| Crystal | Space group | System | Method | Remark | Result |
|---|---|---|---|---|---|
| amorphous In-Ga-Zn oxide (In:Ga:Zn = 5:1:6) | - | In atom (with a share of the trapped electrons; neighbours O at 2.09, 2.17, 2.19 and 2.38 Å; nearest metal In at 2.78 Å; 2.77 Å from the defect) at interstitial H (charge -1; as a hydroxyl; nearest metals Zn at 2.4 Å, In at 2.6 Å, In at 2.8 Å, In at 2.9 Å and In at 3.1 Å) | LAK ΔSCF on r²SCAN geometries | not checked against measurements; a learned potential made the glass; metals trap two of the electrons, and in HSE06 such forms are almost never as stable as charge +1; includes a lasting rearrangement of the glass; without the cell's charged background, about 0.2 eV higher per unit of positive charge | ΔBE(In 3d) relative to the In mean in the defect-free film -0.14 eV |
| amorphous phase of In-Ga-Zn-O with 1:2:1 cation stoichiometry | - | In atom (neighbours O at 2.07, 2.22, 2.25, 2.26 and 2.31 Å; H at 1.88 Å; nearest metal Ga at 2.97 Å; 1.88 Å from the defect) at an O vacancy holding one H (charge -1; as H on metal; the missing O was bonded to 2 In and 1 Ga; nearest metals Ga at 1.6 Å, In at 1.9 Å, In at 2.3 Å, In at 3.2 Å and Zn at 3.3 Å) | HSE06 ΔSCF on r²SCAN geometries | not checked against measurements; a learned potential made the glass; metals trap two of the electrons, and in HSE06 such forms are almost never as stable as charge +1; without the cell's charged background, about 0.2 eV higher per unit of positive charge | ΔBE(In 3d) relative to the In mean in the defect-free film 0.08 eV |
| amorphous phase of In-Ga-Zn-O with 5:1:3 cation stoichiometry | - | In atom (with a share of the trapped electrons; neighbours O at 2.08, 2.22, 2.28 and 2.59 Å; nearest metal In at 2.84 Å; 2.0 Å from the defect) at an O vacancy (charge 0; the missing O was bonded to 3 In and 1 Ga; nearest metals In at 2.0 Å, In at 2.1 Å, In at 2.3 Å, Ga at 2.6 Å and In at 3.5 Å) | HSE06 ΔSCF on r²SCAN geometries | not checked against measurements; a learned potential made the glass; it may ionize in a larger cell | ΔBE(In 3d) relative to the In mean in the defect-free film -0.47 eV |
| amorphous In-Ga-Zn oxide (In:Ga:Zn = 2:2:1) | - | In atom (with a share of the trapped electrons; neighbours O at 2.30, 2.31, 2.53 and 2.61 Å; nearest metal In at 2.99 Å; 3.05 Å from the defect) at interstitial H (charge -1; as a hydroxyl; nearest metals Ga at 2.4 Å, In at 2.4 Å, Zn at 2.5 Å, Zn at 2.7 Å and In at 3.1 Å) | r²SCAN ΔSCF | not checked against measurements; a learned potential made the glass; metals trap two of the electrons, and in HSE06 such forms are almost never as stable as charge +1; includes a lasting rearrangement of the glass; without the cell's charged background, about 0.2 eV higher per unit of positive charge | ΔBE(In 3d) relative to the In mean in the defect-free film 0.01 eV |
| am-In₂O₃ | - | In atom (with a share of the trapped electrons; neighbours O at 2.07, 2.12, 2.20, 2.39 and 2.51 Å; nearest metal In at 2.87 Å; 1.84 Å from the defect) at an O vacancy (charge 0; the missing O was bonded to 4 In; nearest metals In at 1.6 Å, In at 1.8 Å, In at 2.2 Å, In at 2.5 Å and In at 3.6 Å) | r²SCAN ΔSCF | not checked against measurements; a learned potential made the glass | ΔBE(In 3d) relative to the In mean in the defect-free film -0.24 eV |
| amorphous InGaZnO4 of low density (5.24 g/cm³) | - | In atom (with a share of the trapped electrons; neighbours O at 2.11, 2.20 and 2.37 Å; nearest metal Zn at 2.81 Å; 2.67 Å from the defect) at an O vacancy holding one H (charge -1; as H on metal; the missing O was bonded to 1 In, 1 Ga and 1 Zn; nearest metals Zn at 1.6 Å, Ga at 2.1 Å, In at 2.7 Å, In at 3.6 Å and In at 3.7 Å) | HSE06 ΔSCF on r²SCAN geometries | not checked against measurements; a learned potential made the glass; metals trap two of the electrons, and in HSE06 such forms are almost never as stable as charge +1; includes a lasting rearrangement of the glass; without the cell's charged background, about 0.2 eV higher per unit of positive charge | ΔBE(In 3d) relative to the In mean in the defect-free film -0.18 eV |
| amorphous In-Zn mixed oxide with a molar In-to-Zn ratio of 5:1 | - | metal atom (of those within 4 Å) whose 1s level changes most at interstitial H (charge +1) | r²SCAN ΔSCF | not checked against measurements; a learned potential made the glass; without the cell's charged background, about 0.2 eV higher per unit of positive charge | In 3d XPS binding-energy shift from the element's average in the defect-free film (mean over 5 In-occupied sites) 0.25 eV; lowest In 3d binding energy shift among 5 In sites with respect to the In average in the defect-free film 0.17 eV; In 3d BE shift vs. the defect-free film's In mean (highest of 5 sites occupied by In) 0.36 eV |
| amorphous phase of In-Ga-Zn-O with 10:1:1 cation stoichiometry | - | In atom (with a share of the trapped electrons; neighbours O at 2.13, 2.14 and 2.19 Å; nearest metal In at 3.00 Å; 2.39 Å from the defect) at interstitial H (charge -1; as a hydroxyl; nearest metals In at 2.4 Å, In at 2.5 Å, In at 2.6 Å, In at 2.7 Å and In at 2.9 Å) | HSE06 ΔSCF on r²SCAN geometries | not checked against measurements; a learned potential made the glass; the structure isn't a minimum in HSE06; it may ionize in a larger cell; metals trap two of the electrons, and in HSE06 such forms are almost never as stable as charge +1; includes a lasting rearrangement of the glass; without the cell's charged background, about 0.2 eV higher per unit of positive charge | ΔBE(In 3d) relative to the In mean in the defect-free film -0.30 eV |
| amorphous In-Ga mixed oxide with a molar In-to-Ga ratio of 1:1 | - | In atom (neighbours O at 2.09, 2.10, 2.11, 2.28 and 2.36 Å; nearest metal Ga at 2.81 Å; 2.66 Å from the defect) at interstitial H (charge +1; as a hydroxyl; nearest metals In at 2.7 Å, In at 2.7 Å, Ga at 2.8 Å, In at 2.8 Å and In at 2.9 Å) | r²SCAN ΔSCF | not checked against measurements; a learned potential made the glass; includes a lasting rearrangement of the glass; without the cell's charged background, about 0.2 eV higher per unit of positive charge | ΔBE(In 3d) relative to the In mean in the defect-free film 0.41 eV |
| amorphous phase of In-Ga-Zn-O with 3:1:2 cation stoichiometry | - | In atom (with a share of the trapped electrons; neighbours O at 2.22, 2.25, 2.28 and 2.35 Å; nearest metal In at 3.03 Å; 1.52 Å from the defect) at an O vacancy (charge 0; the missing O was bonded to 2 In and 1 Ga; nearest metals In at 1.5 Å, In at 1.6 Å, Ga at 2.9 Å, Ga at 3.1 Å and In at 3.4 Å) | LAK ΔSCF on r²SCAN geometries | not checked against measurements; a learned potential made the glass; it may ionize in a larger cell; includes a lasting rearrangement of the glass | ΔBE(In 3d) relative to the In mean in the defect-free film -0.38 eV |
| amorphous In-Ga-Zn oxide (In:Ga:Zn = 3:1:1) | - | In atom (with a share of the trapped electrons; neighbours O at 2.06, 2.07, 2.18 and 2.18 Å; nearest metal In at 2.72 Å; 2.48 Å from the defect) at interstitial H (charge -1; as a hydroxyl; nearest metals Ga at 2.3 Å, In at 2.5 Å, In at 2.5 Å, In at 2.8 Å and Ga at 2.9 Å) | LAK ΔSCF on r²SCAN geometries | not checked against measurements; a learned potential made the glass; it may ionize in a larger cell; metals trap two of the electrons, and in HSE06 such forms are almost never as stable as charge +1; includes a lasting rearrangement of the glass; without the cell's charged background, about 0.2 eV higher per unit of positive charge | ΔBE(In 3d) relative to the In mean in the defect-free film -0.71 eV |
| amorphous In-Zn oxide (In:Zn = 2:1) | - | In atom (neighbours O at 2.10, 2.10, 2.11, 2.14 and 2.23 Å; nearest metal In at 3.09 Å), defect-free, quenched sample 2 | LAK ΔSCF on r²SCAN geometries | not checked against measurements; a learned potential made the glass | ΔBE(In 3d) relative to the In mean in the defect-free film -0.11 eV |
| amorphous In-Zn mixed oxide with a molar In-to-Zn ratio of 1:5 | - | In atom (neighbours O at 2.06, 2.08, 2.10, 2.16 and 2.18 Å; nearest metal Zn at 2.90 Å; 2.93 Å from the defect) at an O vacancy (charge +2; the missing O was bonded to 3 In; nearest metals In at 2.1 Å, In at 2.3 Å, In at 2.9 Å, Zn at 2.9 Å and Zn at 3.1 Å) | HSE06 ΔSCF on r²SCAN geometries | not checked against measurements; a learned potential made the glass; includes a lasting rearrangement of the glass; without the cell's charged background, about 0.2 eV higher per unit of positive charge | ΔBE(In 3d) relative to the In mean in the defect-free film -0.43 eV |
| amorphous phase of In-Ga-Zn-O with 1:1:4 cation stoichiometry | - | In atom (neighbours O at 2.12, 2.13, 2.15, 2.22 and 2.46 Å; nearest metal Zn at 2.98 Å), melt-quench model no. 1, without defects | HSE06 ΔSCF on r²SCAN geometries | not checked against measurements; a learned potential made the glass | ΔBE(In 3d) relative to the In mean in the defect-free film 0.36 eV |
| InP | - | H interstitial neighboring a missing P atom, charge 0, atom: In with 1 H at 2.01 Å and 3 P at 2.53 to 2.60 Å, 2.0 Å from the defect | HSE06 ΔSCF on r²SCAN geometries | such values missed their lab check, which had only other elements; one k-point can split like atoms by about 0.3 eV | In 3d core-level shift (CLS) referenced to the ideal bulk crystal 0.35 eV |
| amorphous phase of In-Ga-Zn-O with 4:1:1 cation stoichiometry | - | In atom (with a share of the trapped electrons; neighbours O at 2.14, 2.15, 2.20 and 2.22 Å; nearest metal In at 3.02 Å; 1.61 Å from the defect) at an O vacancy (charge 0; the missing O was bonded to 4 In; nearest metals In at 1.6 Å, In at 2.0 Å, In at 2.2 Å, In at 2.6 Å and Ga at 3.7 Å) | r²SCAN ΔSCF | not checked against measurements; a learned potential made the glass; it may ionize in a larger cell | ΔBE(In 3d) relative to the In mean in the defect-free film -0.46 eV |
| wurtzite ZnO | P63mc | Cu on Zn's site next to In on Zn's site, charge 0, atom: In with 4 O at 2.03 to 2.12 Å, part of the defect | r²SCAN ΔSCF | such values missed their lab check, which had only other elements | In 3d core-level shift with respect to In_Zn in the +1 charge state -0.66 eV; initial-state term of ΔE_B(In 3d) (reference: In on the Zn site, defect charge +1) -0.57 eV; final-state component of the In 3d CLS (vs. In_Zn with q = +1) -0.09 eV |
| amorphous In-Ga-Zn oxide (In:Ga:Zn = 1:1:2) | - | In atom (neighbours O at 2.10, 2.14, 2.19, 2.20, 2.22 and 2.30 Å; nearest metal Zn at 2.96 Å), defect-free, quenched sample 1 | r²SCAN ΔSCF | not checked against measurements; a learned potential made the glass | ΔBE(In 3d) relative to the In mean in the defect-free film -0.33 eV |
| amorphous phase of In-Ga-Zn-O with 1:3:2 cation stoichiometry | - | In atom (with a share of the trapped electrons; neighbours O at 2.10, 2.13, 2.21 and 2.39 Å; nearest metal In at 2.90 Å; 1.77 Å from the defect) at an O vacancy holding one H (charge -1; as H on metal; the missing O was bonded to 2 In and 1 Ga; nearest metals In at 1.4 Å, In at 1.8 Å, Ga at 2.3 Å, Zn at 3.4 Å and Zn at 3.4 Å) | HSE06 ΔSCF on r²SCAN geometries | not checked against measurements; a learned potential made the glass; metals trap two of the electrons, and in HSE06 such forms are almost never as stable as charge +1; without the cell's charged background, about 0.2 eV higher per unit of positive charge | ΔBE(In 3d) relative to the In mean in the defect-free film -0.34 eV |
| amorphous In-Ga mixed oxide with a molar In-to-Ga ratio of 2:1 | - | In atom (with a share of the trapped electrons; neighbours O at 2.10, 2.18 and 2.40 Å; H at 2.11 Å; nearest metal In at 2.82 Å; 1.4 Å from the defect) at an O vacancy holding one H (charge -1; as H on metal; the missing O was bonded to 2 In and 1 Ga; nearest metals In at 1.4 Å, In at 1.9 Å, Ga at 2.2 Å, In at 3.4 Å and In at 3.4 Å) | HSE06 ΔSCF on r²SCAN geometries | not checked against measurements; a learned potential made the glass; metals trap two of the electrons, and in HSE06 such forms are almost never as stable as charge +1; without the cell's charged background, about 0.2 eV higher per unit of positive charge | ΔBE(In 3d) relative to the In mean in the defect-free film -0.17 eV |
| amorphous In-Ga oxide (In:Ga = 3:1) | - | In atom (neighbours O at 2.19, 2.21, 2.21, 2.22 and 2.23 Å; H at 1.78 Å; nearest metal In at 3.11 Å; 1.78 Å from the defect) at an O vacancy holding one H (charge -1; as H on metal; the missing O was bonded to 3 In and 1 Ga; nearest metals Ga at 1.3 Å, In at 1.7 Å, In at 2.6 Å, In at 2.6 Å and In at 3.7 Å) | HSE06 ΔSCF on r²SCAN geometries | not checked against measurements; a learned potential made the glass; metals trap two of the electrons, and in HSE06 such forms are almost never as stable as charge +1; without the cell's charged background, about 0.2 eV higher per unit of positive charge | ΔBE(In 3d) relative to the In mean in the defect-free film -0.06 eV |